Simulation summary

LDA run on InTlAl3Sb5 (Imm2) finished: mean atomic volume = 30.7 Å^3/atom
TM run on ScGaAl2N4 (Cmmm), +1.5% [100] uniaxial strain finished: calculated smallest direct gap = 2.289 eV
LDA run on Hf2Si (I4/mcm), +1.2% biaxial strain parallel to (001) finished: mean atomic volume = 18.1 Å^3/atom
PBEsol run on Fe2SnSi3 (I4mm) finished: net magnetization = 0.04 μB/atom
r2SCAN run on GaAl2N3 (I-4m2), at 3 GPa finished: minimum optical phonon frequency ω_min at the Γ point (imaginary modes negative) = 218.6 1/cm, directionally averaged lattice thermal conductivity κL at 300 K = 143.0 W/m-K, κph(300 K) perpendicular to the c axis = 170.7 W/m-K, mean phonon thermal conductivity κph at 300 K, excluding phonon-isotope scattering = 150.6 W/m-K
GLLB-SC run on CsK2As (Fm-3m) finished: calculated band gap Eg = 2.98 eV
HSE06 run on sinoite (Si2N2O), +1.6% biaxial strain parallel to (100) finished: calculated band gap Eg = 6.42 eV
HSE06 run on Li2MgZnN2 (R3m), strained +1.5% in shear between [11-20] and [1-100] finished: calculated smallest direct gap = 2.613 eV